First-principles data

gaseous MoF2Cl⁻, quintet, anion of: chlorodifluoromolybdenum by ωB97X-D3(BJ) => vibrational zero-point energy 0.106 eV
gaseous SiH2FCl⁻, doublet, anion of: chlorofluorosilane by ωB97X-D3(BJ) (remark: the ion is at best metastable) => vibrational zero-point energy 0.516 eV, lowest vibrational frequency in the harmonic approximation 198 cm^-1, highest harmonic vibrational frequency 2144 cm^-1
gaseous InF3(NHMe2)⁻, doublet, anion of: (dimethylamine)trifluoroindium by ωB97X-D3(BJ) => vibrational zero-point energy 2.710 eV
gaseous ZnI⁺, singlet, cation of: zinc monoiodide by ωB97X-D3(BJ) => vibrational zero-point energy 0.018 eV, harmonic wavenumber (ω_e) 291 cm^-1
gaseous HfCp2(NH2)2⁻, doublet, anion of: diamidobis(cyclopentadienyl)hafnium by ωB97X-D3(BJ) (remark: more diffuse functions might bind the anion more; the ion is at best metastable) => vibrational zero-point energy 5.860 eV
gaseous InMe3(thf)⁻, doublet, in loosely held pieces, anion of: trimethyl(tetrahydrofuran)indium by ωB97X-D3(BJ) (remark: the ion is at best metastable) => vibrational zero-point energy 6.072 eV
gaseous IrBr, name: iridium monobromide by ωB97X-D3(BJ) => vibrational zero-point energy 0.017 eV, harmonic wavenumber (ω_e) 278 cm^-1
gaseous SiF3(NEt2)⁺, doublet, cation of: (diethylamino)trifluorosilane by ωB97X-D3(BJ) => vibrational zero-point energy 4.065 eV
gaseous SH(OEt), name: ethoxohydridosulfur by ωB97X-D3(BJ) => vibrational zero-point energy 2.178 eV
gaseous GeMe2, name: dimethylgermanium by ωB97X-D3(BJ) (remark: a structure keeps a stray imaginary mode) => vibrational zero-point energy 1.928 eV
gaseous GeCl3(OSiMe3), name: trichloro(trimethylsiloxy)germane by ωB97X-D3(BJ) => vibrational zero-point energy 3.297 eV
gaseous Zn(SH), name: (sulfanyl)zinc by ωB97X-D3(BJ) => vibrational zero-point energy 0.228 eV